Relaxed structures from a DFT study of these cases:
- P on Si's site with added H near the interface of SiO2 on Si0.75Ge0.25(001) strained to Si
- P on Si's site near the interface of SiO2 on Si0.75Ge0.25(001) strained to Si

They can include metastable forms and reference structures, such as a clean host or a free molecule. Learned potentials proposed many of the starting structures, and made any amorphous part.

A periodic cell (Ge20H7O69PSi112, charge +1, net moment 1 μB), relaxed in r2SCAN:
209
Lattice="10.8886 0 0 0 10.8886 0 0.5327 0.1803 30.2467" pbc="T T T"
O 2.807 8.205 0.158
O 8.323 2.718 0.25
Si 4.392 4.117 0.636
Si 1.648 7.108 0.59
Si 3.933 9.325 0.626
Si 1.276 1.287 0.709
Si 9.135 9.11 0.742
Si 7.246 1.572 0.757
Si 9.438 3.789 0.832
Si 7.442 7.387 0.755
Si 2.801 5.422 1.844
Si 5.572 8.21 1.943
Si 2.824 0.05 1.966
Si 8.312 5.534 1.961
Si 0.086 8.211 1.962
Si 5.677 2.776 2.051
Si 8.284 10.857 2.092
Si 0.04 2.618 2.177
Si 4.206 1.415 3.322
Si 1.49 4.083 3.317
Si 4.191 6.783 3.256
Si 1.461 9.565 3.336
Si 6.991 4.162 3.392
Si 9.685 6.82 3.372
Si 6.84 9.563 3.404
Si 9.603 1.288 3.516
Si 2.858 8.183 4.648
Si 2.866 2.772 4.708
Ge 5.522 5.455 4.739
Si 8.282 8.202 4.71
Ge 5.496 0.033 4.785
Si 8.301 2.768 4.775
Ge 0.123 5.424 4.752
Ge 0.115 10.83 4.836
Ge 1.507 1.406 6.146
Ge 1.517 6.846 6.122
Ge 6.924 6.855 6.142
Si 4.137 9.514 6.134
Ge 6.915 1.425 6.17
Si 4.18 4.091 6.155
Si 9.648 4.077 6.174
Si 9.594 9.496 6.189
Si 11.004 2.744 7.548
Si 8.283 5.444 7.516
Si 2.848 5.458 7.532
Si 5.519 8.208 7.526
Si 10.988 8.168 7.524
Si 2.832 10.887 7.531
Si 8.276 10.909 7.545
Si 5.534 2.767 7.551
Si 4.172 1.391 8.877
Si 9.617 1.408 8.912
Si 1.509 4.071 8.893
Si 6.929 4.103 8.899
Si 4.164 6.849 8.906
Si 9.635 6.805 8.873
Si 1.456 9.53 8.883
Si 6.893 9.554 8.885
Si 8.272 8.178 10.202
Si 2.873 2.744 10.286
Si 8.282 2.78 10.305
Ge 5.522 5.443 10.273
Ge 10.991 5.41 10.253
Si 2.814 8.218 10.286
Ge 5.511 10.921 10.278
Ge 10.984 10.9 10.275
Si 9.552 9.535 11.601
Ge 1.514 1.381 11.695
Ge 6.874 1.443 11.704
Si 4.197 4.082 11.716
Si 9.667 4.092 11.717
Ge 1.484 6.775 11.685
Ge 6.91 6.864 11.656
Si 4.136 9.582 11.687
Si 10.905 8.176 12.935
Si 8.258 5.456 13.04
Si 5.514 8.247 13.005
Si 8.209 10.861 12.993
Si 11.03 2.729 13.076
Si 2.891 5.439 13.107
Si 5.539 2.803 13.18
Si 2.839 10.904 13.156
P 9.384 7.053 14.247
Si 9.615 1.289 14.278
Si 1.408 9.388 14.343
Si 1.593 4.006 14.447
Si 4.268 6.876 14.401
Si 6.821 9.583 14.408
Si 7.007 4.14 14.545
Si 4.189 1.425 14.589
H 10.29 6.206 15.256
Si 10.917 10.74 15.591
Si 2.794 8.113 15.743
Si 8.397 2.632 15.752
Si 8.194 8.293 15.771
Ge 5.79 5.734 15.861
Ge 5.56 10.927 15.941
Si 3.061 2.957 15.998
Ge 0.428 5.133 16.132
O 1.14 0.827 16.301
Si 4.276 4.577 17.138
Si 3.955 9.587 17.114
Si 9.467 9.73 17.095
Si 7.316 1.122 17.19
Si 10.091 3.436 17.159
Si 1.931 6.538 17.271
Si 0.885 1.874 17.514
O 2.363 2.56 17.486
Ge 6.979 7.155 17.511
O 8.383 10.841 17.646
O 3.193 5.636 17.791
H 3.033 10.486 17.86
O 5.105 3.89 18.347
O 10.03 8.895 18.383
O 6.897 1.959 18.522
H 9.682 3.781 18.531
O 1.188 7.212 18.545
Si 5.364 8.553 18.618
O 0.451 1.028 18.819
Si 6.397 3.365 19.152
O 7.602 4.46 19.153
O 9.652 6.381 19.206
Si 10.676 7.653 19.218
Si 8.069 6.005 19.41
O 5.947 9.859 19.439
O 4.794 7.519 19.759
Si 11.005 1.182 20.399
O 9.406 1.143 20.72
O 5.913 3.107 20.65
O 11.031 8.15 20.707
O 0.743 2.59 20.847
O 4.694 0.795 21.026
O 7.789 6.316 20.985
Si 5.676 10.408 20.952
O 0.77 10.759 21.094
O 3.317 2.984 21.234
Si 4.59 7.662 21.373
Si 4.764 2.346 21.495
O 7.091 10.879 21.538
O 1.631 4.964 21.612
O 3.064 7.267 21.725
Si 10.966 9.426 21.706
Si 1.831 3.346 21.774
O 4.972 9.191 21.768
Si 8.633 0.262 21.86
O 9.391 9.723 21.954
O 5.547 6.655 22.18
Si 7.042 6.104 22.425
Si 2.365 6.06 22.553
O 7.021 4.548 22.887
O 5.243 2.526 23.029
O 0.821 9.115 23.09
O 8.729 1.028 23.266
O 1.549 2.809 23.266
O 3.514 5.236 23.34
O 7.704 6.977 23.613
O 1.373 6.646 23.677
Si 6.232 3.509 23.866
H 1.979 3.216 24.026
Si 0.682 7.991 24.24
O 10.034 7.664 24.501
Si 8.106 1.22 24.74
O 7.224 2.577 24.73
O 5.363 4.382 24.915
Si 3.936 5.127 24.889
Si 8.578 7.202 24.958
O 7.211 10.8 25.133
O 2.759 4.212 25.54
O 4.045 6.587 25.559
O 1.349 8.515 25.595
O 9.347 1.423 25.753
O 8.671 5.794 25.768
O 7.985 8.376 25.912
O 5.462 8.827 25.933
H 2.782 10.561 26.035
Si 6.901 9.562 26.145
O 0.762 2.706 26.379
Si 4.565 7.67 26.65
Si 2.145 9.41 26.683
Si 2.038 3.581 26.842
Si 10.17 2.236 26.875
O 9.356 3.599 27.226
Si 8.958 5.175 27.238
O 3.289 8.421 27.31
O 3.112 2.628 27.578
O 6.928 10.198 27.643
O 5.283 4.163 27.662
O 1.633 4.799 27.815
O 5.431 6.841 27.751
O 1.114 9.955 27.809
O 10.177 6.031 27.912
O 5.366 1.457 27.974
O 10.375 1.197 28.108
O 7.609 5.34 28.107
Si 4.562 2.829 28.255
Si 6.022 5.451 28.34
Si 6.155 0.244 28.715
Si 0.577 5.548 28.777
Si 11.03 10.771 28.809
O 9.909 9.758 29.412
O 1.37 6.758 29.502
O 5.108 10.204 29.536
H 7.685 7.338 29.568
O 7.221 0.948 29.699
O 4.409 3.123 29.845
O 10.915 4.479 29.852
O 5.74 5.385 29.945
H 2.322 2.412 29.962
O 0.951 0.341 30.13

A periodic cell (Ge20H7O69PSi112, charge +1, net moment 1 μB), relaxed in r2SCAN:
209
Lattice="10.8886 0 0 0 10.8886 0 0.5327 0.1803 30.2467" pbc="T T T"
O 8.331 2.698 0.242
O 2.816 8.189 0.153
Si 4.402 4.11 0.627
Si 1.658 7.094 0.591
Si 3.937 9.312 0.62
Si 1.281 1.27 0.704
Si 7.45 7.368 0.743
Si 9.14 9.094 0.733
Si 7.25 1.558 0.753
Si 9.447 3.768 0.823
Si 2.812 5.407 1.84
Si 8.317 5.512 1.947
Si 5.581 8.192 1.929
Si 2.827 0.031 1.961
Si 5.68 2.76 2.043
Si 0.092 8.193 1.957
Si 8.289 10.838 2.084
Si 0.048 2.6 2.17
Si 4.203 6.766 3.248
Si 4.214 1.393 3.313
Si 1.5 4.062 3.309
Si 1.469 9.545 3.331
Si 6.999 4.141 3.383
Si 9.693 6.789 3.358
Si 6.85 9.538 3.395
Si 9.613 1.266 3.506
Si 2.867 8.161 4.64
Si 2.871 2.746 4.697
Ge 0.129 5.395 4.745
Ge 5.53 5.433 4.729
Si 8.29 8.166 4.692
Si 8.307 2.742 4.764
Ge 0.121 10.807 4.829
Ge 5.502 10.894 4.774
Ge 1.516 1.382 6.141
Si 4.185 4.065 6.138
Ge 1.524 6.822 6.106
Ge 6.934 6.826 6.134
Si 4.148 9.488 6.131
Ge 6.926 1.392 6.155
Si 9.657 4.04 6.169
Si 9.607 9.451 6.166
Si 5.538 2.736 7.527
Si 2.848 5.431 7.511
Si 8.296 5.414 7.505
Si 11.002 8.14 7.517
Si 5.529 8.176 7.521
Si 2.837 10.859 7.524
Si 8.284 10.851 7.511
Si 11.006 2.703 7.551
Si 9.63 1.313 8.886
Si 4.179 1.367 8.861
Si 1.506 4.059 8.879
Si 6.938 4.061 8.871
Si 4.163 6.816 8.887
Si 9.647 6.777 8.862
Si 1.472 9.497 8.886
Si 6.913 9.518 8.879
Si 8.277 2.681 10.232
Ge 5.527 5.409 10.238
Si 8.295 8.144 10.203
Si 2.871 2.728 10.256
Ge 10.992 5.393 10.258
Si 2.83 8.188 10.289
Ge 10.993 10.832 10.306
Ge 5.518 10.889 10.254
Si 9.653 3.976 11.617
Ge 6.918 6.82 11.622
Ge 1.531 1.367 11.679
Ge 6.873 1.399 11.691
Si 4.203 4.056 11.683
Ge 1.488 6.767 11.699
Si 9.571 9.451 11.663
Si 4.17 9.556 11.685
Si 8.149 5.223 12.86
Si 11.03 2.714 13.046
Si 5.565 8.22 12.997
Si 10.992 8.169 13.05
Si 8.224 10.833 12.983
Si 2.926 5.436 13.072
Si 2.888 10.926 13.128
Si 5.507 2.758 13.153
H 9.056 6.122 13.841
Si 9.611 1.282 14.256
Si 1.553 4.074 14.393
Si 4.285 6.883 14.384
Si 1.475 9.486 14.352
Si 6.906 9.52 14.414
Si 6.937 4.096 14.495
Si 4.184 1.423 14.589
P 9.965 7.146 14.852
Si 10.929 10.793 15.616
Si 8.379 2.662 15.687
Si 2.851 8.185 15.715
Ge 5.81 5.751 15.841
Ge 0.304 5.427 15.907
Si 8.305 8.316 15.895
Ge 5.624 10.925 15.916
Si 3.028 3.014 15.971
O 1.075 0.987 16.288
Si 10.041 3.664 16.99
Si 4.248 4.634 17.108
Si 4.003 9.632 17.11
Si 7.325 1.199 17.181
Si 1.892 6.64 17.191
Si 9.474 9.837 17.177
Si 0.806 2.069 17.466
O 2.308 2.7 17.473
Ge 6.986 7.17 17.524
O 3.101 5.664 17.696
O 8.419 10.982 17.711
H 3.065 10.56 17.801
H 9.598 4.04 18.34
O 5.051 4.01 18.372
O 6.818 2.05 18.469
O 1.149 7.272 18.484
O 10.034 9.014 18.475
Si 5.381 8.588 18.631
O 11.184 1.24 18.756
Si 6.343 3.439 19.149
O 7.574 4.504 19.188
O 9.631 6.455 19.214
Si 10.671 7.714 19.226
Si 8.056 6.048 19.43
O 5.971 9.885 19.46
O 4.806 7.545 19.761
Si 10.93 1.276 20.36
O 5.861 3.14 20.639
O 9.345 1.224 20.732
O 11.073 8.171 20.716
O 0.694 2.654 20.855
O 4.664 0.818 21.015
O 7.787 6.359 21.005
Si 5.662 10.441 20.965
O 0.719 10.819 20.972
O 3.272 3 21.246
Si 4.591 7.688 21.374
Si 4.724 2.369 21.489
O 1.607 5.01 21.606
O 7.058 10.931 21.579
O 3.062 7.298 21.706
Si 10.958 9.492 21.652
Si 1.791 3.392 21.78
O 4.961 9.219 21.774
Si 8.61 0.3 21.861
O 9.375 9.762 21.882
O 5.54 6.682 22.193
Si 7.034 6.127 22.437
Si 2.342 6.11 22.541
O 7.007 4.566 22.882
O 5.218 2.546 23.019
O 0.806 9.227 23.052
O 8.743 1.018 23.29
O 1.498 2.865 23.274
O 3.476 5.277 23.34
O 1.347 6.735 23.638
O 7.703 6.992 23.625
Si 6.213 3.523 23.854
H 1.945 3.258 24.032
Si 0.673 8.091 24.198
O 10.024 7.768 24.476
Si 8.088 1.226 24.748
O 7.205 2.584 24.712
O 5.343 4.401 24.898
Si 3.913 5.141 24.882
Si 8.596 7.24 24.954
O 7.187 10.809 25.136
O 2.744 4.212 25.526
O 1.363 8.607 25.543
O 4.021 6.594 25.566
O 9.315 1.435 25.776
O 8.74 5.83 25.753
O 7.975 8.386 25.922
O 5.448 8.829 25.935
Si 6.886 9.567 26.146
H 2.816 10.615 26.075
O 0.753 2.698 26.377
Si 4.543 7.678 26.653
Si 2.149 9.454 26.675
Si 2.028 3.578 26.832
Si 10.157 2.246 26.883
O 9.36 3.622 27.224
Si 8.969 5.2 27.228
O 3.266 8.435 27.302
O 3.107 2.631 27.567
O 5.278 4.164 27.65
O 6.92 10.198 27.644
O 1.621 4.801 27.797
O 5.4 6.846 27.759
O 1.099 9.977 27.792
O 10.172 6.045 27.942
O 5.361 1.457 27.967
O 10.361 1.212 28.122
O 7.596 5.367 28.057
Si 4.558 2.831 28.244
Si 6.014 5.456 28.326
Si 6.146 0.244 28.712
Si 0.579 5.54 28.781
Si 11.019 10.778 28.807
O 9.905 9.752 29.404
O 1.382 6.742 29.505
O 5.098 10.203 29.531
H 7.696 7.321 29.555
O 7.215 0.943 29.696
O 4.406 3.124 29.834
O 10.929 4.456 29.846
O 5.758 5.372 29.934
H 2.334 2.388 29.953
O 0.943 0.331 30.131

A periodic cell (Ge20H7O69PSi112, charge +2), relaxed in r2SCAN:
209
Lattice="10.8886 0 0 0 10.8886 0 0.5327 0.1803 30.2467" pbc="T T T"
O 2.819 8.193 0.161
O 8.332 2.706 0.25
Si 4.404 4.113 0.62
Si 1.661 7.096 0.592
Si 3.94 9.314 0.626
Si 1.284 1.271 0.703
Si 9.142 9.097 0.739
Si 7.252 1.562 0.753
Si 9.45 3.773 0.832
Si 7.453 7.37 0.753
Si 2.816 5.41 1.841
Si 5.583 8.195 1.938
Si 2.829 0.035 1.967
Si 5.682 2.766 2.042
Si 8.324 5.519 1.962
Si 0.095 8.197 1.962
Si 8.29 10.843 2.088
Si 0.051 2.6 2.175
Si 4.216 1.401 3.318
Si 1.504 4.065 3.311
Si 4.204 6.769 3.252
Si 1.469 9.549 3.336
Si 6.999 4.145 3.388
Si 9.7 6.801 3.373
Si 6.852 9.545 3.401
Si 9.612 1.27 3.512
Si 2.87 8.167 4.644
Si 2.876 2.756 4.705
Ge 5.532 5.439 4.734
Si 8.294 8.182 4.705
Si 8.31 2.75 4.77
Ge 0.14 5.401 4.753
Ge 0.121 10.813 4.835
Ge 5.506 10.904 4.78
Ge 1.517 1.389 6.143
Ge 1.536 6.827 6.12
Ge 6.938 6.833 6.139
Si 4.15 9.495 6.132
Ge 6.928 1.404 6.165
Si 9.661 4.049 6.172
Si 4.191 4.074 6.15
Si 9.604 9.472 6.185
Si 5.545 2.749 7.541
Si 2.867 5.441 7.535
Si 8.299 5.42 7.51
Si 11.001 8.145 7.518
Si 5.533 8.187 7.523
Si 2.841 10.867 7.524
Si 8.286 10.882 7.54
Si 11.012 2.714 7.556
Si 4.178 1.377 8.863
Si 9.632 1.357 8.918
Si 1.514 4.061 8.887
Si 6.949 4.073 8.89
Si 4.195 6.825 8.914
Si 9.648 6.783 8.866
Si 1.47 9.505 8.875
Si 6.904 9.532 8.886
Si 8.289 8.155 10.197
Si 2.879 2.733 10.267
Si 8.291 2.735 10.291
Ge 5.569 5.42 10.283
Ge 10.998 5.397 10.258
Si 2.829 8.198 10.274
Ge 10.997 10.845 10.297
Ge 5.512 10.907 10.265
Si 9.572 9.461 11.638
Ge 1.525 1.366 11.678
Ge 6.877 1.411 11.703
Si 9.67 4.046 11.695
Si 4.215 4.061 11.693
Ge 1.501 6.77 11.682
Ge 6.969 6.838 11.679
Si 4.138 9.57 11.673
Si 10.917 8.1 13.01
Si 5.523 8.224 12.967
Si 8.22 10.819 12.98
Si 11.041 2.708 13.059
Si 2.913 5.423 13.073
Si 8.308 5.397 13.063
Si 2.841 10.906 13.142
Si 5.53 2.781 13.166
Si 9.573 1.3 14.259
Si 1.567 4.046 14.413
P 9.635 6.734 14.436
Si 4.265 6.883 14.369
Si 1.404 9.413 14.353
Si 6.841 9.527 14.379
Si 6.964 4.139 14.531
Si 4.177 1.423 14.583
Si 10.959 10.854 15.579
Si 8.366 2.661 15.725
Si 8.14 8.035 15.673
Si 2.831 8.174 15.706
Ge 11.105 5.408 15.821
Ge 5.785 5.779 15.859
Ge 5.582 10.905 15.913
Si 3.041 2.992 15.996
H 9.269 9.011 16.119
O 1.121 1.027 16.234
Si 10.053 3.649 17.011
Si 4.211 4.645 17.126
Si 1.815 6.641 17.13
Si 3.965 9.62 17.113
Si 7.258 1.19 17.163
Si 9.665 10.072 17.372
Si 0.823 2.061 17.462
O 2.332 2.667 17.514
O 2.993 5.631 17.647
Ge 6.989 7.193 17.57
O 8.328 10.905 17.68
H 3.029 10.547 17.809
O 6.763 2.046 18.448
H 9.635 4.035 18.366
O 5.024 4.058 18.4
O 1.092 7.291 18.428
O 9.955 8.987 18.51
Si 5.357 8.604 18.639
O 11.125 1.134 18.683
Si 6.314 3.44 19.151
O 7.566 4.485 19.168
O 9.62 6.43 19.227
Si 10.653 7.683 19.25
Si 8.047 6.018 19.453
O 5.937 9.907 19.451
O 4.816 7.537 19.755
Si 10.934 1.246 20.321
O 5.862 3.125 20.642
O 9.355 1.212 20.715
O 0.738 2.636 20.712
O 11.078 8.162 20.716
O 0.729 10.798 20.937
O 4.655 0.811 21.033
O 7.778 6.331 21.017
Si 5.654 10.439 20.974
O 3.277 3.005 21.23
Si 4.588 7.673 21.375
Si 4.719 2.364 21.5
O 1.595 5.002 21.565
O 7.067 10.92 21.552
Si 1.779 3.383 21.716
O 3.055 7.281 21.683
Si 10.968 9.486 21.658
O 4.963 9.204 21.768
Si 8.612 0.299 21.861
O 9.387 9.765 21.874
O 5.533 6.665 22.191
Si 2.327 6.095 22.521
Si 7.024 6.111 22.458
O 6.998 4.549 22.891
O 5.208 2.538 23.027
O 0.82 9.227 23.05
O 1.418 2.826 23.181
O 8.731 1.028 23.28
O 3.452 5.26 23.325
O 1.321 6.725 23.602
O 7.693 6.984 23.632
Si 6.2 3.514 23.87
H 1.827 3.197 23.971
Si 0.668 8.081 24.193
O 10.012 7.779 24.451
O 7.192 2.573 24.722
Si 8.085 1.221 24.751
O 5.322 4.399 24.895
Si 3.889 5.136 24.874
Si 8.596 7.237 24.959
O 7.194 10.796 25.126
O 2.719 4.209 25.514
O 4.005 6.595 25.545
O 1.363 8.578 25.539
O 8.757 5.827 25.75
O 9.317 1.433 25.768
O 7.976 8.38 25.927
O 5.449 8.821 25.924
Si 6.884 9.56 26.146
H 2.796 10.602 26.054
O 0.75 2.691 26.37
Si 4.538 7.672 26.639
Si 2.142 9.442 26.668
Si 2.023 3.574 26.83
Si 10.156 2.242 26.882
O 9.36 3.618 27.224
Si 8.973 5.197 27.23
O 3.265 8.432 27.294
O 3.108 2.63 27.559
O 5.284 4.157 27.645
O 6.915 10.198 27.64
O 5.394 6.836 27.742
O 1.618 4.793 27.801
O 1.089 9.965 27.783
O 10.174 6.042 27.946
O 5.358 1.454 27.97
O 7.597 5.372 28.049
O 10.358 1.206 28.118
Si 4.557 2.829 28.242
Si 6.014 5.452 28.317
Si 6.148 0.244 28.714
Si 0.582 5.54 28.785
Si 11.021 10.774 28.803
O 9.908 9.754 29.412
O 1.388 6.742 29.507
O 5.106 10.203 29.541
H 7.7 7.315 29.567
O 7.22 0.945 29.695
O 4.405 3.127 29.832
O 10.932 4.463 29.858
O 5.757 5.375 29.927
H 2.337 2.399 29.963
O 0.957 0.331 30.12

A periodic cell (Ge20H7O69PSi112, charge +2), relaxed in r2SCAN:
209
Lattice="10.8886 0 0 0 10.8886 0 0.5327 0.1803 30.2467" pbc="T T T"
O 8.35 2.713 0.25
O 2.832 8.2 0.155
Si 4.42 4.114 0.612
Si 1.673 7.103 0.572
Si 3.956 9.322 0.611
Si 1.296 1.265 0.68
Si 7.269 1.567 0.736
Si 7.469 7.367 0.737
Si 9.155 9.097 0.72
Si 9.472 3.779 0.82
Si 2.834 5.417 1.836
Si 5.604 8.2 1.926
Si 2.846 0.041 1.96
Si 5.7 2.771 2.042
Si 8.343 5.523 1.961
Si 0.111 8.206 1.956
Si 8.313 10.848 2.079
Si 0.083 2.605 2.162
Si 4.225 6.776 3.234
Si 4.239 1.402 3.305
Si 1.527 4.07 3.299
Si 1.492 9.553 3.32
Si 7.021 4.148 3.377
Si 9.726 6.805 3.361
Si 6.876 9.549 3.385
Si 9.636 1.28 3.488
Si 2.895 8.172 4.644
Si 2.902 2.759 4.7
Ge 0.17 5.408 4.75
Ge 5.557 5.452 4.731
Si 8.322 8.189 4.699
Si 8.335 2.755 4.771
Ge 0.145 10.819 4.826
Ge 5.535 10.911 4.774
Ge 1.541 1.392 6.125
Si 4.22 4.079 6.136
Ge 1.568 6.828 6.114
Ge 6.971 6.841 6.124
Si 4.183 9.501 6.12
Ge 6.956 1.406 6.159
Si 9.692 4.057 6.161
Si 9.634 9.48 6.174
Si 0.156 2.719 7.549
Si 5.579 2.76 7.538
Si 2.904 5.442 7.538
Si 8.334 5.433 7.504
Si 0.147 8.149 7.516
Si 5.572 8.195 7.515
Si 2.87 10.872 7.515
Si 8.319 10.886 7.542
Si 4.207 1.385 8.846
Si 9.665 1.37 8.909
Si 1.543 4.062 8.878
Si 6.981 4.096 8.878
Si 4.245 6.83 8.899
Si 9.681 6.792 8.862
Si 1.504 9.511 8.863
Si 6.94 9.535 8.881
Si 8.322 8.158 10.206
Si 2.915 2.738 10.264
Si 8.326 2.762 10.277
Ge 5.624 5.442 10.296
Ge 11.03 5.396 10.257
Si 2.882 8.198 10.255
Ge 11.029 10.846 10.285
Ge 5.542 10.911 10.253
Ge 1.558 6.774 11.644
Si 9.61 9.469 11.632
Ge 1.546 1.376 11.656
Ge 6.893 1.448 11.66
Si 4.25 4.079 11.678
Si 9.676 4.08 11.701
Ge 7.003 6.869 11.713
Si 4.168 9.579 11.661
Si 8.248 10.873 12.928
Si 11.065 2.722 13.032
Si 11.002 8.099 12.969
Si 5.565 8.273 12.998
Si 2.965 5.443 13.064
Si 8.365 5.45 13.121
Si 2.86 10.902 13.119
Si 5.564 2.8 13.154
Si 9.618 1.305 14.222
Si 1.446 9.415 14.329
Si 1.61 4.038 14.369
P 9.772 6.784 14.425
Si 4.305 6.898 14.389
Si 6.873 9.651 14.35
Si 4.18 1.427 14.534
Si 6.988 4.149 14.544
H 7.238 7.11 14.833
Si 10.848 10.704 15.536
Si 8.165 8.051 15.622
Si 8.376 2.63 15.692
Si 2.844 8.157 15.722
Ge 11.164 5.382 15.776
Ge 5.762 5.724 15.911
Ge 5.572 10.933 15.895
Si 3.025 2.943 15.955
O 0.974 0.805 16.348
Si 10.061 3.631 16.945
Si 9.341 9.648 17.021
Si 7.287 1.142 17.141
Si 4.197 4.56 17.122
Si 1.836 6.584 17.136
Si 3.993 9.617 17.106
Si 0.759 1.981 17.445
O 2.283 2.556 17.417
Ge 6.96 7.146 17.594
O 8.297 10.791 17.555
O 2.992 5.554 17.662
H 3.061 10.552 17.795
H 9.633 4.054 18.286
O 9.907 8.847 18.315
O 5.019 3.924 18.37
O 1.085 7.203 18.426
O 6.836 1.982 18.456
Si 5.371 8.597 18.663
O 11.095 1.247 18.765
Si 6.324 3.362 19.146
O 7.545 4.438 19.185
O 9.601 6.354 19.216
Si 10.604 7.634 19.163
Si 8.022 5.979 19.454
O 5.931 9.897 19.497
O 4.749 7.555 19.766
Si 10.874 1.278 20.371
O 5.844 3.055 20.633
O 11.002 8.186 20.617
O 9.289 1.225 20.747
O 0.658 2.643 20.867
O 7.782 6.298 21.027
Si 5.62 10.427 21.013
O 0.664 10.811 20.955
O 4.594 0.779 21.066
O 3.245 2.998 21.233
Si 4.559 7.665 21.388
Si 4.682 2.34 21.501
O 1.575 4.993 21.624
Si 10.902 9.47 21.602
O 7.009 10.942 21.625
O 3.03 7.278 21.72
Si 1.765 3.374 21.785
O 4.947 9.185 21.811
Si 8.571 0.287 21.876
O 9.322 9.741 21.853
O 5.517 6.642 22.174
Si 7.007 6.09 22.447
Si 2.317 6.088 22.557
O 6.981 4.529 22.887
O 5.172 2.536 23.031
O 0.769 9.172 22.984
O 8.752 0.985 23.31
O 1.493 2.834 23.278
O 3.462 5.258 23.344
O 7.662 6.963 23.638
O 1.329 6.712 23.662
Si 6.185 3.494 23.861
H 1.947 3.227 24.031
Si 0.644 8.082 24.171
O 9.993 7.769 24.456
O 7.18 2.551 24.711
Si 8.081 1.208 24.756
O 5.331 4.383 24.911
Si 3.905 5.128 24.883
Si 8.577 7.223 24.948
O 7.187 10.787 25.142
O 2.736 4.199 25.53
O 1.332 8.644 25.503
O 4.017 6.582 25.564
O 8.752 5.815 25.746
O 9.296 1.436 25.798
O 7.955 8.355 25.934
O 5.432 8.831 25.946
Si 6.88 9.549 26.15
H 2.818 10.62 26.056
O 0.745 2.693 26.392
Si 4.523 7.676 26.646
Si 2.134 9.463 26.64
Si 2.024 3.574 26.834
Si 10.147 2.249 26.893
O 9.357 3.626 27.249
Si 8.969 5.204 27.227
O 3.232 8.428 27.277
O 3.105 2.632 27.579
O 6.927 10.189 27.648
O 5.277 4.172 27.653
O 1.625 4.804 27.797
O 5.374 6.855 27.77
O 1.095 9.99 27.772
O 10.169 6.052 27.948
O 5.372 1.466 27.962
O 7.592 5.39 28.048
O 10.354 1.222 28.142
Si 4.561 2.835 28.238
Si 6.011 5.469 28.315
Si 6.159 0.252 28.699
Si 0.585 5.553 28.769
Si 11.024 10.781 28.794
O 9.915 9.749 29.397
O 1.392 6.756 29.496
O 5.111 10.222 29.533
H 7.719 7.308 29.552
O 7.229 0.954 29.687
O 4.419 3.122 29.836
H 2.345 2.379 29.925
O 10.951 4.478 29.856
O 5.771 5.38 29.932
O 0.951 0.32 30.128
